Simulation summary

MoN in Pm-3m; WC (remark: doubtful: it includes the strain energy of another functional's geometry); total-energy difference E − E_P63/mmc: 80.80 meV per atom
CaH2 in Fm-3m; DFT (PBEsol); total-energy difference E − E_P63/mmc: 3.08 meV per atom
hexagonal CaCuAs in P-62m; DFT (r2SCAN); total-energy difference E − E_P63/mmc: 107.9 meV per atom
cubic WRh$_{3}$ in Pm-3m; WC (remark: doubtful: it includes the strain energy of another functional's geometry); total-energy difference E − E_P63/mmc: 56.77 meV per atom
γ-N; CHGNet 0.3.0 (machine-learned potential) (remark: doubtful: it includes the strain energy of another functional's geometry); total-energy difference E − E_P63/mmc: 4.48 meV per atom
1T-NbS$_{2}$; DFT (r2SCAN) (remark: doubtful: it includes the strain energy of another functional's geometry); total-energy difference E − E_P63/mmc: 19.28 meV per atom
IrSb in Fm-3m; RPA@r2SCAN; total-energy difference E − E_P63/mmc: 424.9 meV per atom
CaTl2Bi2 in I4/mmm; PET-MAD-S 1.6 (machine-learned potential); total-energy difference E − E_P63/mmc: 6.05 meV per atom